* Mn-Co-Al compound MnCo3Al2 (P4/mmm), (110) face: RPBE ΔE_N (RPBE) -1.14 eV
* Co3Si (P63/mmc), (0001) surface, slab: large: RPBE ΔE_N (RPBE) -0.07 eV, ΔE_O (RPBE) 0.01 eV, RPBE adsorption energy of N relative to that of O -0.077 eV
* Sc20O19 (scandium oxide) (I4/m): RPBE ΔE_N (RPBE) -3.43 eV
* Zr3NbC2N2 (01-18) surface (R-3m): RPBE ΔE_N (RPBE) -0.12 eV
* SrPtIn (Pnma), (101) surface: RPBE ΔE_N (RPBE) 1.00 eV
* MnFeB3 (manganese iron boride) (Cmcm), (131) face: RPBE ΔE_N (RPBE) -0.20 eV
* Dy4Ni3Ge (Pmm2), (001) surface: RPBE ΔE_N (RPBE) -0.96 eV
* Y4AlSe3 (yttrium aluminum selenide) (Pm-3m), (100) face, slab: large: RPBE ΔE_N (RPBE) -0.46 eV, NH2 adsorption energy (RPBE) -0.58 eV, N adsorption energy minus NH2 adsorption energy (RPBE) 0.13 eV